Computed values

Calculations on rock-salt MnO (Fm-3m) with PBE+U yield a magnetization M of 0.00 Bohr magnetons per atom.

Calculations on Ti2MnCl6 (C2/c) with r²SCAN+U yield a formation energy of -1.73 eV per atom.